At the r²SCAN level, monoclinic RuNiGeSi [P2$_{1}$] (remark: doubtful: the average over energy may be far from the value at the Fermi level itself, and can even change the other way) shows a density of states within about 0.2 eV of the Fermi level of 0.198 states/eV per atom.
At the TM level, rutile MoO2 [P42/mnm] (+0.75% biaxial strain in the (110) plane) shows a density of states within about 0.2 eV of the Fermi level of 0.227 states/eV per atom, a spin polarisation near the Fermi level of 92.79 % and a largest spin moment on one atom of 1.823 μB.
According to optPBE-vdW, rhombohedral PtNi$_{2}$Ge$_{4}$ [R$\bar{3}$m] (+2.4% equibiaxial strain in (0001)) has a density of states within about 0.2 eV of the Fermi level of 0.386 states/eV per atom, an energy relative to the unstrained cell of 11.60 meV/atom and a mean in-plane stress, positive in tension of 4.753 GPa.
According to PBEsol, ZrHf2SiC4 [R3m] has a density of states within about 0.2 eV of the Fermi level of 0.165 states/eV per atom.
According to MS-B86bl, tetragonal AgZrP$_{2}$ [P4/nmm] has a density of states within about 0.2 eV of the Fermi level of 0.337 states/eV per atom.
According to TASK, rhombohedral MoTi$_{2}$NbN$_{4}$ [R3m] has a density of states within about 0.2 eV of the Fermi level of 0.440 states/eV per atom.
At the PBEsol level, trigonal Fe$_{3}$Ni$_{2}$ [P$\bar{3}$m1] shows a density of states within about 0.2 eV of the Fermi level of 1.021 states/eV per atom, a spin polarisation near the Fermi level of -79.83 % and a largest spin moment on one atom of 2.747 μB. Experimentally, Fe0.6Ni0.4 (alloy, Fm-3m) has an ordered moment of 2.44 μB (polycrystal, for Fe, 298 K, disordered, neutron scattering).
At the TASK level, Sc2FeCo3 [R-3m] (+1.6% biaxial strain in the (0001) plane, other dimensions held) shows a density of states within about 0.2 eV of the Fermi level of 0.660 states/eV per atom, a spin polarisation near the Fermi level of -58.67 % and a largest spin moment on one atom of 2.677 μB.
According to PBEsol, tetragonal CaIrAl$_{4}$Si$_{2}$ [P4/mmm] (applied [100]–[001] shear of +1.2%) has a density of states within about 0.2 eV of the Fermi level of 0.201 states/eV per atom, an energy relative to the unstrained cell of 0.469 meV/atom and a shear stress of 0.697 GPa.
According to r²SCAN, orthorhombic BaSrNb$_{2}$O$_{6}$ [Imm2] (constrained to the BaSrTi$_{2}$O$_{6}$ lattice) has a density of states within about 0.2 eV of the Fermi level of 0.217 states/eV per atom.
At the vdW-DF level, trigonal Lu$_{3}$PBi$_{2}$ [P$\bar{3}$m1] shows a density of states within about 0.2 eV of the Fermi level of 0.214 states/eV per atom.
According to PBEsol, trigonal Mo$_{2}$B (dimolybdenum boride) [P$\bar{3}$1m] has a density of states within about 0.2 eV of the Fermi level of 0.528 states/eV per atom.
According to SOGGA11, trigonal FeCoIn [P3m1] has a density of states within about 0.2 eV of the Fermi level of 0.983 states/eV per atom, a spin polarisation near the Fermi level of -36.48 % and a largest spin moment on one atom of 2.598 μB.
At the r²SCAN level, FeCo7 [Pmmm] shows a density of states within about 0.2 eV of the Fermi level of 0.619 states/eV per atom, a spin polarisation near the Fermi level of -62.04 % and a largest spin moment on one atom of 2.853 μB.
At the v2-sregTM level, tetragonal Ti$_{8}$Ge [I4/mmm] shows a density of states within about 0.2 eV of the Fermi level of 1.202 states/eV per atom.
According to LDA (VWN), hexagonal AlAuB$_{4}$ [P6/mmm] has a density of states within about 0.2 eV of the Fermi level of 0.160 states/eV per atom.
At the r²SCAN level, YPd4Cu2In [R-3m] (remark: doubtful) shows a density of states within about 0.2 eV of the Fermi level of 0.431 states/eV per atom.
At the HLE17 level, tetragonal AuCu$_{3}$ [I4/mmm] (uniaxial strain ε = +4.5% along [001]) shows a density of states within about 0.2 eV of the Fermi level of 0.249 states/eV per atom and a mean Fermi velocity of 12.36 10⁵ m/s.
At the PBEsol level, AgGe [P6/mmm] (remark: doubtful) shows a density of states within about 0.2 eV of the Fermi level of 0.454 states/eV per atom.
At the PBEsol level, monoclinic TlFeSe$_{2}$ [C2/m] (remark: not the ground state; doubtful) shows a density of states within about 0.2 eV of the Fermi level of 0.600 states/eV per atom.
According to BEEF-vdW, tetragonal Fe$_{6}$TlSn [P4/mmm] (spin-restricted) has a density of states within about 0.2 eV of the Fermi level of 2.269 states/eV per atom.
According to HSE06, orthorhombic La$_{4}$NiPdN$_{4}$ [Cmmm] (+1.2% equibiaxial strain in (001)) (remark: doubtful: the average over energy may be far from the value at the Fermi level itself, and can even change the other way) has a density of states within about 0.2 eV of the Fermi level of 0.036 states/eV per atom.
At the PBEsol level, trigonal Y$_{2}$N$_{3}$ [P$\bar{3}$m1] shows a density of states within about 0.2 eV of the Fermi level of 1.243 states/eV per atom.
According to HSE03, trigonal BaYCu$_{2}$Pb$_{2}$ [P$\bar{3}$m1] has a density of states within about 0.2 eV of the Fermi level of 0.389 states/eV per atom.
According to r²SCAN, InTe [Fm-3m] has a density of states within about 0.2 eV of the Fermi level of 0.480 states/eV per atom and a mean Fermi velocity of 9.472 10⁵ m/s.
According to rMS-RPBEl, trigonal NiCo$_{2}$Pd [P3m1] has a density of states within about 0.2 eV of the Fermi level of 0.794 states/eV per atom, a mean Fermi velocity of 3.835 10⁵ m/s, a spin polarisation near the Fermi level of -58.04 % and a largest spin moment on one atom of 1.872 μB.
At the TPSS level, cubic AgAl [Pm$\bar{3}$m] shows a density of states within about 0.2 eV of the Fermi level of 0.442 states/eV per atom and a mean Fermi velocity of 8.089 10⁵ m/s.
At the HSE06 level, Nb2SnTe6 [C2/m] shows a density of states within about 0.2 eV of the Fermi level of 0.377 states/eV per atom.
According to r²SCAN, cubic AuCu [Pm$\bar{3}$m] (-1.2% equibiaxial strain in (001)) has a density of states within about 0.2 eV of the Fermi level of 0.292 states/eV per atom, a mean Fermi velocity of 11.13 10⁵ m/s and a mean in-plane stress, positive in tension of 1.064 GPa.
At the r²SCAN level, rhombohedral Ag$_{2}$Cu$_{2}$Zn [R$\bar{3}$m] (constrained to the Pt$_{2}$Cu$_{2}$Zn lattice) shows a density of states within about 0.2 eV of the Fermi level of 0.258 states/eV per atom.
At the PBEsol level, tetragonal Au$_{4}$Ga$_{3}$Sb [I4/mmm] shows a density of states within about 0.2 eV of the Fermi level of 0.403 states/eV per atom.
According to optB86b-vdW, orthorhombic CaNiSi$_{3}$ [Cmmm] has a density of states within about 0.2 eV of the Fermi level of 0.323 states/eV per atom.